Q: What does HSE06 give for TiAg₂CdS₄ in I-4, tetragonal?
A: The atomic volume is 23.6 Å³ per atom.

Q: What does PET-OMat-S (machine-learned potential) give for Mg₂SSe in P-4m2, tetragonal?
A: The mean κ_lat (T = 300 K) is 16.41 W m⁻¹ K⁻¹, the 300 K lattice thermal conductivity (LTC) transverse to the c axis is 17.60 W m⁻¹ K⁻¹, the lattice thermal conductivity in the c direction at 300 K is 14.02 W m⁻¹ K⁻¹ and the directionally averaged lattice thermal conductivity at 300 K without isotope scattering is 17.36 W m⁻¹ K⁻¹.

Q: What does rMGGAC give for Hg₃Se₂Te in Imm2, orthorhombic (remark: doubtful: the gap is so narrow that the bands may be inverted)?
A: The electron band mass is 0.03 m₀.

Task: estimate the BLYP result for BiIn₂P in P-4m2, tetragonal.
Answer: E_mix (ref. InP and InBi, both F-43m) 76.55 meV/atom

Q: What does PET-OMAD-S (machine-learned potential) give for SnBe₂GeP₄ in I-4, tetragonal (remark: without LO-TO splitting)?
A: The highest optical phonon frequency at Γ is 608 1/cm.

Task: estimate the PBEsol result for LaY3Se8 in Cm.
Answer: transverse elastic wave velocity in the polycrystal 1.919 km s⁻¹ and θD from the mean sound velocity 215.4 K

Task: estimate the MS-B86bl result for AlNi₇ in I4/mmm, tetragonal (remark: doubtful: it includes the strain energy of another functional's geometry).
Answer: E_form -0.22 eV/atom

Task: estimate the HSE06 result for SnNiAuIn in P3m1, trigonal (biaxially strained by +0.75% in the (11-20) plane).
Answer: atomic volume 19.7 Å³ per atom

Q: What does PBEsol give for LaN in P63/mmc?
A: The DOS within ~0.2 eV of EF is 0.115 states/eV per atom and the energy relative to wurtzite is 216.6 meV/atom.

Q: What does r²SCAN give for SnNbTa in I4mm, tetragonal?
A: The phonon contribution to the basal-plane electrical resistivity at 300 K is 22.16 micro-ohm cm, the phonon-limited resistivity along the c axis at 300 K is 18.16 micro-ohm cm, the electron-phonon coupling strength λ is 0.285 and the electronic mean free path ℓ at 300 K is 9.286 nm.

Task: estimate the BLYP result for SnCdPb₂Te₄ in R3m, rhombohedral (remark: doubtful: it relaxed to a cell whose proportions differ from the given one's by over 8%).
Answer: electron band mass 0.22 m₀

Q: What does r²SCAN give for TaLi₇O₆ in R3, rhombohedral (biaxially strained by +2.4% in the (0001) plane)?
A: The length of lattice vector a is 5.648 Å, the cell length c is 14.34 Å, the mass per unit volume is 4.093 g/cm3, the average distance from each atom to its closest neighbor is 1.947 Å, the shortest Ta–X distance (X in the first shell) is 1.985 Å and the longest Ta–neighbour distance in the first coordination sphere is 2.039 Å.